DFT results

With r²SCAN+rVV10, we obtain for a single Si adatom on W(100) (remark: the slab's magnetism may be an artefact) a nearest W neighbor distance at the minimum-energy binding site of 2.53 Å, an adsorption height at the most stable site, measured from the clean surface's topmost atom of 1.17 Å, a q_Bader at the most stable adsorption site of -0.64 e and an absolute Hirshfeld spin moment of the adatom at its most stable site of 0.00 μB.
Calculations on an adsorbed W monomer on Cu(111) with a quarter monolayer of W alloyed into the top layer with PBEsol (remark: the adatom is metastable, as it's lower once it enters or rearranges the surface; the adatom is partly embedded, or the surface buckles under it; the added element's arrangement is assumed) yield a nearest W neighbor distance at the minimum-energy binding site of 2.22 Å, an adsorption height at the most stable site, measured from the clean surface's topmost atom of 1.58 Å, a q_Bader at the most stable adsorption site of 0.20 e and an absolute Hirshfeld spin moment of the adatom at its most stable site of 0.00 μB.
Calculations on an isolated Re adatom on the clean (001) surface of tetragonal β-Mo2N-type W2N with rev-vdW-DF2 (remark: the adatom is metastable, as it's lower once it enters or rearranges the surface; functionals disagree on its spin; the surface is metastable, as it has a lower form) yield a nearest W neighbor distance at the minimum-energy binding site of 2.52 Å, an adsorption height at the most stable site, measured from the clean surface's topmost atom of 1.38 Å, a q_Bader at the most stable adsorption site of -0.47 e and an absolute Hirshfeld spin moment of the adatom at its most stable site of 0.00 μB.